compound & system & method & remark & result \\
\hline
interstitial O in amorphous Ga2O3 & at a site where it rests at charge 0 as a peroxide ion, with O bonded to Ga at 1.95 Å, Ga at 1.97 Å, and O bonded to Ga at 1.91 Å, Ga at 2.03 Å & r²SCAN & a learned potential made the glass; not checked against measurements, and a related check on crystals missed; a single hole may be bound too weakly; one site in one model; includes a lasting rearrangement of the glass & correlation energy U -0.20 eV \\
Ga interstitial near the amorphous HfO2/amorphous In3GaZn2O8 interface & 0.0 Å into the amorphous In3GaZn2O8 from interface 2, bonded to 4 O at charge +3, bonded to 1 Ga + 3 O at charge +1 & r²SCAN & one site in one model; includes a wider rearrangement of the stack; not converged with the cell's size; the same calculation in HSE06 missed its lab check & spacing of the (q/q−1) and (q+1/q) charge transition levels, U_eff = ε(q/q−1) − ε(q+1/q), at q = +2 -1.81 eV \\
interstitial carbon near the interface of nitridated SiO2 on 4H-polytype SiC(11-20) & 0.9 Å into the 4H-SiC from interface 2, bonded to 1 C + 2 Si at charge +2, bonded to 4 Si at charge -2 & HSE06 & one site in one model; the defect moves or rebonds away from this site; not converged with the cell's size; this method missed its lab check & spacing of the (q/q−1) and (q+1/q) charge transition levels, U_eff = ε(q/q−1) − ε(q+1/q), at q = 0 1.38 eV; spacing of the (q/q−1) and (q+1/q) charge transition levels, U_eff = ε(q/q−1) − ε(q+1/q), at q = -1 -0.56 eV \\
interstitial oxygen in amorphous indium gallium oxide (In:Ga = 3:1) & at a site where it rests at charge 0 as a peroxide ion, with O bonded to In at 2.18 Å, In at 2.20 Å, In at 2.37 Å, and O bonded to Ga at 2.14 Å, In at 2.19 Å & HSE06 (relaxed in HSE06) & a learned potential made the glass; not checked against measurements, and a related check on crystals missed; one site in one model & correlation energy U -1.57 eV \\
an Al vacancy near the interface of pseudomorphic Al0.25Ga0.75N on GaN(0001) & 6.1 Å into the Al0.25Ga0.75N from interface 2, the N face, (000-1), of GaN against Al0.25Ga0.75N, at a site bonded to 4 N & HISS & one site in one model; the defect moves or rebonds away from this site; the same calculation in HSE06 missed its lab check & spacing of the (q/q−1) and (q+1/q) charge transition levels, U_eff = ε(q/q−1) − ε(q+1/q), at q = +3 1.16 eV \\
N on O's site near the interface of amorphous SiO2 on amorphous InGaZnO4 & 5.5 Å into the amorphous SiO2 from interface 1, at a site bonded to 2 Si & TASK & one site in one model; the same calculation in HSE06 missed its lab check & spacing of the (q/q−1) and (q+1/q) charge transition levels, U_eff = ε(q/q−1) − ε(q+1/q), at q = 0 1.86 eV \\
N_O near the a-Al2O3/a-InGaZnO4 interface & 2.7 Å into the amorphous InGaZnO4 from interface 2, at a site bonded to 1 Ga + 2 In + 1 Zn & HISS & one site in one model; includes a wider rearrangement of the stack; the same calculation in HSE06 missed its lab check & spacing of the (q/q−1) and (q+1/q) charge transition levels, U_eff = ε(q/q−1) − ε(q+1/q), at q = +1 0.65 eV; spacing of the (q/q−1) and (q+1/q) charge transition levels, U_eff = ε(q/q−1) − ε(q+1/q), at q = 0 -1.47 eV \\
H interstitial near the Ge(110) interface with GeO2 & 7.7 Å into the Ge from interface 1, bonded to 2 Ge at charge +1, bonded to 1 Ge at charge -1 & HISS & one site in one model; its depth differs with its charge; the same calculation in HSE06 missed its lab check & spacing of the (q/q−1) and (q+1/q) charge transition levels, U_eff = ε(q/q−1) − ε(q+1/q), at q = 0 -0.56 eV \\
N_O near the a-Al2O3/a-InGaZn4O7 interface & 2.2 Å into the amorphous InGaZn4O7 from interface 1, at a site bonded to 4 Zn & HISS & one site in one model; the same calculation in HSE06 missed its lab check & spacing of the (q/q−1) and (q+1/q) charge transition levels, U_eff = ε(q/q−1) − ε(q+1/q), at q = 0 1.19 eV \\
interstitial H near the interface of Al2O3 on Ge(001) & 7.0 Å into the Ge from interface 2, the lower (001) face of Ge against Al2O3, bonded to 2 Ge at charge +1, bonded to 1 Ge at charge -1 & HISS & one site in one model; the same calculation in HSE06 missed its lab check & spacing of the (q/q−1) and (q+1/q) charge transition levels, U_eff = ε(q/q−1) − ε(q+1/q), at q = 0 -0.41 eV \\
an Al vacancy near the interface of pseudomorphic Al0.5Ga0.5N on GaN(0001) & 1.6 Å into the Al0.5Ga0.5N from interface 1, the Ga face, (0001), of GaN against Al0.5Ga0.5N, at a site bonded to 4 N & TASK & one site in one model; the same calculation in HSE06 missed its lab check & spacing of the (q/q−1) and (q+1/q) charge transition levels, U_eff = ε(q/q−1) − ε(q+1/q), at q = -1 0.43 eV; spacing of the (q/q−1) and (q+1/q) charge transition levels, U_eff = ε(q/q−1) − ε(q+1/q), at q = -2 0.38 eV \\
V_Si near the SiO2/Si(001) interface, model 3 & 7.6 Å into the Si from interface 1, at a site bonded to 4 Si & HISS & one site in one model; the same calculation in HSE06 missed its lab check & spacing of the (q/q−1) and (q+1/q) charge transition levels, U_eff = ε(q/q−1) − ε(q+1/q), at q = +1 0.59 eV; spacing of the (q/q−1) and (q+1/q) charge transition levels, U_eff = ε(q/q−1) − ε(q+1/q), at q = 0 0.39 eV; spacing of the (q/q−1) and (q+1/q) charge transition levels, U_eff = ε(q/q−1) − ε(q+1/q), at q = -1 0.46 eV \\
N replacing O near the interface of SiO2 on the polar Al0.25Ga0.75N surfaces & 5.5 Å into the amorphous SiO2 from interface 2, the N face, (000-1), of Al0.25Ga0.75N against SiO2, at a site bonded to 2 Si & r²SCAN & one site in one model; not converged with the cell's size; the same calculation in HSE06 missed its lab check & spacing of the (q/q−1) and (q+1/q) charge transition levels, U_eff = ε(q/q−1) − ε(q+1/q), at q = +1 0.92 eV \\
Ga interstitial near the amorphous Al2O3/amorphous InGa3Zn2O8 interface & 6.8 Å into the amorphous InGa3Zn2O8 from interface 1, bonded to 4 O at charge +3, bonded to 1 In + 3 O at charge +1 & TASK & one site in one model; includes a wider rearrangement of the stack; not converged with the cell's size; the same calculation in HSE06 missed its lab check & spacing of the (q/q−1) and (q+1/q) charge transition levels, U_eff = ε(q/q−1) − ε(q+1/q), at q = +2 -2.30 eV \\
interstitial H near the interface of Si2N2O on Si(001) & 0.4 Å into the amorphous Si2N2O from interface 2, bonded to 1 N at charge +1, bonded to 1 N at charge -1 & HISS & one site in one model; the H stays a proton, with its electrons on the stack's own atoms; the same calculation in HSE06 missed its lab check & spacing of the (q/q−1) and (q+1/q) charge transition levels, U_eff = ε(q/q−1) − ε(q+1/q), at q = 0 -0.82 eV \\
near-interface hydrogen interstitial in a-Al2O3/bixbyite-In2O3(001) & 2.6 Å into the bixbyite In2O3 from interface 2, bonded to 1 O at charge +1, bonded to 1 In at charge -1 & TASK & one site in one model; the same calculation in HSE06 missed its lab check & spacing of the (q/q−1) and (q+1/q) charge transition levels, U_eff = ε(q/q−1) − ε(q+1/q), at q = 0 -3.28 eV \\
interstitial O in amorphous In-Ga oxide (In:Ga = 1:5) & at a site where it rests at charge 0 as a peroxide ion, with O bonded to Ga at 2.00 Å, Ga at 2.09 Å, and O bonded to Ga at 1.87 Å, Ga at 1.99 Å & DD-PBE0 & a learned potential made the glass; not checked against measurements, and a related check on crystals missed; a single hole may be bound too weakly; one site in one model; includes a lasting rearrangement of the glass & correlation energy U -1.25 eV \\
O interstitial near the o-Hf0.5Zr0.5O2(100)/a-SiO2 interface & 3.0 Å into the orthorhombic Hf0.5Zr0.5O2 from interface 2, bonded to 1 Hf + 2 Zr at charge +1, bonded to 1 Hf + 2 Zr at charge -2 & HSE06 & one site in one model; includes a wider rearrangement of the stack; the defect moves or rebonds away from this site; its depth differs with its charge; this method missed its lab check & spacing of the (q/q−1) and (q+1/q) charge transition levels, U_eff = ε(q/q−1) − ε(q+1/q), at q = 0 1.62 eV \\
interstitial O near the interface of amorphous HfO2 on amorphous In2O3 & 0.0 Å into the amorphous HfO2 from interface 1, bonded to 1 Hf + 2 O at charge +2, bonded to 2 Hf + 1 In at charge -2 & HSE06 & one site in one model; not converged with the cell's size; this method missed its lab check & spacing of the (q/q−1) and (q+1/q) charge transition levels, U_eff = ε(q/q−1) − ε(q+1/q), at q = +1 0.07 eV; spacing of the (q/q−1) and (q+1/q) charge transition levels, U_eff = ε(q/q−1) − ε(q+1/q), at q = 0 1.33 eV; spacing of the (q/q−1) and (q+1/q) charge transition levels, U_eff = ε(q/q−1) − ε(q+1/q), at q = -1 -0.96 eV \\
a Ga vacancy near the interface of SiO2 on GaN(1-100) & 3.4 Å into the GaN from interface 2, at a site bonded to 4 N & HISS & one site in one model; the same calculation in HSE06 missed its lab check & spacing of the (q/q−1) and (q+1/q) charge transition levels, U_eff = ε(q/q−1) − ε(q+1/q), at q = -1 0.48 eV; spacing of the (q/q−1) and (q+1/q) charge transition levels, U_eff = ε(q/q−1) − ε(q+1/q), at q = -2 0.78 eV \\
interstitial Cu near the interface of SiO2 on Si3N4 & 0.5 Å into the amorphous SiO2 from interface 2, bonded to 2 N + 2 O at charge +2, bonded to 1 N + 1 O + 2 Si at charge -1 & TASK & one site in one model; its depth differs with its charge; the same calculation in HSE06 missed its lab check & spacing of the (q/q−1) and (q+1/q) charge transition levels, U_eff = ε(q/q−1) − ε(q+1/q), at q = +1 3.13 eV \\
O interstitial near the amorphous La2O3/amorphous SiO2 interface & 2.7 Å into the amorphous La2O3 from interface 1, bonded to 2 La + 1 O at charge 0, bonded to 3 La + 1 Si at charge -2 & TASK & one site in one model; includes a wider rearrangement of the stack; the defect moves or rebonds away from this site; not converged with the cell's size; the same calculation in HSE06 missed its lab check & spacing of the (q/q−1) and (q+1/q) charge transition levels, U_eff = ε(q/q−1) − ε(q+1/q), at q = -1 -0.75 eV \\
interface-adjacent O vacancy for o-HfO2(100) on a-SiO2 & 4.5 Å into the orthorhombic HfO2 from interface 2, at a site bonded to 3 Hf & HSE06 & one site in one model; this method missed its lab check & spacing of the (q/q−1) and (q+1/q) charge transition levels, U_eff = ε(q/q−1) − ε(q+1/q), at q = +1 0.50 eV; spacing of the (q/q−1) and (q+1/q) charge transition levels, U_eff = ε(q/q−1) − ε(q+1/q), at q = 0 1.30 eV; spacing of the (q/q−1) and (q+1/q) charge transition levels, U_eff = ε(q/q−1) − ε(q+1/q), at q = -1 -0.01 eV \\
V_O near the interfaces of a HfO2/SiO2 bilayer on Si(110) & 0.2 Å into the amorphous SiO2 from interface 1, the upper (110) face of Si against SiO2, at a site bonded to 2 Si & r²SCAN & one site in one model; not converged with the cell's size; the same calculation in HSE06 missed its lab check & spacing of the (q/q−1) and (q+1/q) charge transition levels, U_eff = ε(q/q−1) − ε(q+1/q), at q = +1 -2.69 eV; spacing of the (q/q−1) and (q+1/q) charge transition levels, U_eff = ε(q/q−1) − ε(q+1/q), at q = -1 -1.59 eV \\
H interstitial near the amorphous La2O3/amorphous HfO2 interface & 0.7 Å into the amorphous La2O3 from interface 1, bonded to 1 O at charge +1, bonded to 1 Hf + 2 La at charge -1 & HISS & one site in one model; not converged with the cell's size; its depth differs with its charge; the same calculation in HSE06 missed its lab check & spacing of the (q/q−1) and (q+1/q) charge transition levels, U_eff = ε(q/q−1) − ε(q+1/q), at q = 0 -3.77 eV \\
O vacancy near the interface between amorphous Al2O3 and monolayer MoS2, Al2O3 on top & 2.6 Å into the amorphous Al2O3 from interface 2, at a site bonded to 3 Al & r²SCAN+rVV10 & one site in one model; a nearby site is lower; a lower state of another sort isn't counted; not converged with the cell's size; a lower structure may be missing; the same calculation in HSE06 missed its lab check & spacing of the (q/q−1) and (q+1/q) charge transition levels, U_eff = ε(q/q−1) − ε(q+1/q), at q = +1 0.44 eV \\
interface-adjacent O vacancy for o-Hf0.5Zr0.5O2(100) on a-Al2O3 & 1.9 Å into the amorphous Al2O3 from interface 2, at a site bonded to 3 Al & HISS & one site in one model; not converged with the cell's size; a lower structure may be missing; the same calculation in HSE06 missed its lab check & spacing of the (q/q−1) and (q+1/q) charge transition levels, U_eff = ε(q/q−1) − ε(q+1/q), at q = +1 -1.62 eV \\
near-interface Ga vacancy, HfO2 on (110) GaAs & 1.1 Å into the GaAs from interface 2, the lower (110) face of GaAs against HfO2, at a site bonded to 3 As + 1 O & HISS & one site in one model; includes a wider rearrangement of the stack; the defect moves or rebonds away from this site; not converged with the cell's size; the same calculation in HSE06 missed its lab check & spacing of the (q/q−1) and (q+1/q) charge transition levels, U_eff = ε(q/q−1) − ε(q+1/q), at q = -1 1.51 eV; spacing of the (q/q−1) and (q+1/q) charge transition levels, U_eff = ε(q/q−1) − ε(q+1/q), at q = -2 -1.29 eV \\
V_O near the Al2SiO5/GaN(0001) interface & 2.6 Å into the amorphous Al2SiO5 from interface 1, the Ga face, (0001), of GaN against Al2SiO5, at a site bonded to 2 Si & HISS & one site in one model; a nearby site is lower; a lower state of another sort isn't counted; includes a wider rearrangement of the stack; not converged with the cell's size; a lower structure may be missing; the same calculation in HSE06 missed its lab check & spacing of the (q/q−1) and (q+1/q) charge transition levels, U_eff = ε(q/q−1) − ε(q+1/q), at q = +1 -0.15 eV \\
O vacancy near the a-Al2O3/ZnO(11-20) interface & 5.3 Å into the amorphous Al2O3 from interface 1, at a site bonded to 3 Al & HISS & one site in one model; includes a wider rearrangement of the stack; not converged with the cell's size; a lower structure may be missing; the same calculation in HSE06 missed its lab check & spacing of the (q/q−1) and (q+1/q) charge transition levels, U_eff = ε(q/q−1) − ε(q+1/q), at q = +1 -1.83 eV \\
H_i in the interface region of HfO2 on In-terminated InP(001) & 1.3 Å into the InP from interface 2, the lower cation-terminated (001) face of InP against HfO2, bonded to 1 O at charge +1, bonded to 1 Hf + 1 In at charge -1 & r²SCAN & one site in one model; its depth differs with its charge; the same calculation in HSE06 missed its lab check & spacing of the (q/q−1) and (q+1/q) charge transition levels, U_eff = ε(q/q−1) − ε(q+1/q), at q = 0 -2.27 eV \\
Si vacancy near the interface of pseudomorphic Ge on Si(001) & 7.5 Å into the Si from interface 1, at a site bonded to 4 Si & HISS & one site in one model; the same calculation in HSE06 missed its lab check & spacing of the (q/q−1) and (q+1/q) charge transition levels, U_eff = ε(q/q−1) − ε(q+1/q), at q = -1 0.29 eV \\